compound & space group & case & method & remark & specific surface energy [J/m^2] \\
\hline
brannerite-type CdV2O6 & C2/m & (010) surface, 5.3 Å film & vdW-DF-C09 & doubtful: it includes the strain energy of another functional's geometry & 0.9 \\